Computed values

compound; space group; case; method; result; lab value
HfSiO4; F-43m; -; r²SCAN; "volumetric mass density 3.26 g/cm3; ΔE vs. competing phases 222 meV atom⁻¹; cohesive energy 6.96 eV/atom"; HfSiO4 (zircon type (hafnon), I41/amd): density 6.97 g/cm³ (synthetic)
Cs1 Ho1 Te2; R-3m, No. 166; spin polarization neglected; r2SCAN+rVV10; E_form -1.65 eV/atom; -